Computed values

Within DFT-r2SCAN, KSb2Se4 (space group P-1) is found to have an electronic permittivity by r2SCAN of 9.66.
Within DFT-HSE06, CClF3 (space group Cmc21) is found to have a calculated band gap of 8.40 eV.